Calculations on Al(CH3)Cl2 adsorbed on Ru(0001) with rev-vdW-DF2 (remark: a bond is so stretched that an adsorbate may be little more than its pieces; some starts fell apart, so it may be short-lived) yield a shortest bond from adsorbate Al to surface Ru of 2.46 Å, a shortest bond from adsorbate Cl to surface Ru of 2.44 Å, a Al-C bond length within the adsorbate of 1.95 Å and a C-H bond length within the adsorbate of 1.10 Å.